{"compound": "the gas-phase reaction GeH3(iPr) → GeH3 + iPr", "method": "ωB97M-V//PBE0-D3(BJ)", "bond dissociation enthalpy (BDE) at 298 K [kJ mol⁻¹]": 295.0, "Gibbs free energy of reaction at 298 K and 1 bar [kJ mol⁻¹]": 242, "Gibbs free energy of reaction at 500 K and 1 bar [kJ mol⁻¹]": 206, "Gibbs free energy of reaction at 700 K and 1 bar [kJ mol⁻¹]": 172}